Ge20Si11Sn (111) surface [No. 121] by r²SCAN (remark: may be polar) => E_surf 1.31 J m⁻²
Al2H9Li3 [No. 176] by r2SCAN+rVV10 => mass density 0.74 g/cm³, energy relative to competing phases 94 meV atom⁻¹, cohesive energy E_c 2.57 eV atom⁻¹
scandium monogermanide (ScGe) [No. 194] by r²SCAN => cell volume per atom 21.0 Å3/atom
CsO6Rh3 [No. 63] by r²SCAN => B_0 61 GPa
C4CaHg [No. 69] by r2SCAN+rVV10 => mass density 5.66 g/cm³, energy relative to competing phases 17 meV atom⁻¹, cohesive energy E_c 5.82 eV atom⁻¹, electronic DOS g(E_F) 0.23 per eV per atom
CuHfRbS3 [No. 63] by r²SCAN => cell volume per atom 22.4 Å3/atom
Ge2La3Si [No. 63] by r²SCAN => mass density 6.15 g/cm³, energy relative to competing phases 13 meV atom⁻¹, cohesive energy E_c 4.93 eV atom⁻¹, electronic DOS g(E_F) 0.64 per eV per atom
AgLiTe4Y2 [No. 81] by HSE06 => calculated electronic band gap 1.39 eV